Computed values

Calculations on gaseous HfCp2Cl2⁺ (doublet, cation of: dichlorobis(cyclopentadienyl)hafnium) with ωB97X-D3(BJ) yield a ∠Cp–Hf–Cp of 119 degrees.